Compound	Symmetry	System	Theory	Remark	Result
CaPb2Te3	P-3m1	-	SOGGA	-	volume 32 Å³ per atom
Sn<sub>2</sub>CaTe<sub>3</sub>	-	(001)-cut slab, about 13 Å thick ({110} on the underlying cubic axes), with Se for the outermost Te	r²SCAN	-	electron affinity 4.3 eV
CsKH2Br4	I422	-	AM05	doubtful	hole mass (harmonic mean over directions) 1.264 m_e
ZnRu<sub>6</sub>V<sub>5</sub>	Cmmm	-	r2SCAN+SOC	-	calculated band gap 0.0 eV
CaSi<sub>2</sub>O<sub>5</sub>	P-1	Fe<sub>Si</sub> (site 5 of 5), 1 in 8	GGA-PBEsol	-	net spin moment of the cell 4 μB; largest spin moment on one atom 2.879 μB
(100)-oriented Ga<sub>7</sub>Zr<sub>3</sub> surface	C2/m	15.0 Å film	WC	-	calculated band gap 0.0 eV
(010)-oriented Nb<sub>2</sub>Ti<sub>2</sub>CN<sub>3</sub> surface	C2/m	7.6 Å film	r²SCAN	-	density of states within about 0.2 eV of the Fermi level 0.408 states/eV per atom
MgCd4Se5	I-4	(100) surface, 14.4 Å film	HSE	-	electron affinity 4.7 eV
Al<sub>3</sub>Ga<sub>5</sub>P<sub>2</sub>As<sub>6</sub>	Pm	neutral V<sub>Ga</sub> (site 2 of 5), 32-atom cell, from the pure elements	r2SCAN+D4	doubtful	formation energy 3.8 eV
InAgIrMg	F-43m	-	DFT-LDA	-	density of states within about 0.2 eV of the Fermi level 0.404 states/eV per atom; mean Fermi velocity 7.848 10⁵ m/s
NiPd<sub>2</sub>Co<sub>2</sub>Fe<sub>5</sub>	P4/mmm	-	r2SCAN+SOC	-	density of states within about 0.4 eV of the Fermi level 0.662 states/eV per atom; largest spin moment on one atom 3.166 μB; largest orbital moment on one atom, in size 0.063 μB
Zr<sub>2</sub>Hf<sub>2</sub>Se<sub>5</sub>Te<sub>3</sub>	P3m1	neutral V<sub>Se</sub> (site 5 of 5), 36-atom cell, from the pure elements	HSE06+D3(BJ)	doubtful: it includes the strain energy of another functional's geometry	formation energy 4.6 eV
(110)-oriented Co<sub>4</sub>Mn surface	I4/m	11.6 Å film	HSE	-	density of states within about 0.2 eV of the Fermi level 0.255 states/eV per atom; spin polarisation near the Fermi level -24.70 %; largest spin moment on one atom 3.900 μB
(110)-oriented Ni<sub>4</sub>La<sub>3</sub>Si<sub>2</sub> surface	C2/m	14.9 Å film	GGA-PBEsol	-	surface energy 1.4 J/m²
InAlAsSb	R3m	-	WC	-	calculated gap between filled and empty levels 0.059 eV
Ga<sub>3</sub>Ag<sub>4</sub>MgSr<sub>2</sub>	P-4m2	neutral Mg<sub>Ag</sub> (site 1 of 3), 30-atom cell	r2SCAN-L	-	density of states within about 0.4 eV of the Fermi level 0.517 states/eV per atom